6H-ZnS / r2SCAN shifted to the HSE06 gap / refractive index at long wavelengths: 2.28 / electronic permittivity: 5.21 / refractive index at 589 nm: 2.37 / birefringence at long wavelengths: 0.006 / birefringence at 589 nm: 0.007 / Abbe number: 20 [experimental value: ZnS (phase not stated): refractive index = 2.35 (visible to near-IR), electronic permittivity = 5.07 (300 K); ZnS (wurtzite, P63mc): size of the birefringence = 0.02]
1T-ZrS2 (P-3m1) / r2SCAN+rVV10 shifted to the HSE06 gap / refractive index at long wavelengths: 2.84 / electronic permittivity: 8.09 / refractive index at 589 nm: 3.30 / birefringence at long wavelengths: 0.388 / birefringence at 589 nm: 0.538 / onset of direct absorption at 1 per μm: 2.50 eV [experimental value: refractive index = 3.14 (in the basal plane), electronic permittivity = 9.23 (CdI2 type, in the basal plane, 298 K, infrared reflectance)]
Hg3H2As2O8 (No. 15) / r2SCAN+rVV10 shifted to the HSE06 gap / refractive index at long wavelengths: 2.04 / electronic permittivity: 4.17 / refractive index at 589 nm: 2.12 / birefringence at long wavelengths: 0.294 / birefringence at 589 nm: 0.351 / Abbe number: 18
Pb2(CN2)Cl2 (C2/m) / r2SCAN shifted to the HSE06 gap / refractive index at long wavelengths: 2.20 / electronic permittivity: 4.85 / refractive index at 589 nm: 2.30 / birefringence at long wavelengths: 0.411 / birefringence at 589 nm: 0.475 / Abbe number: 16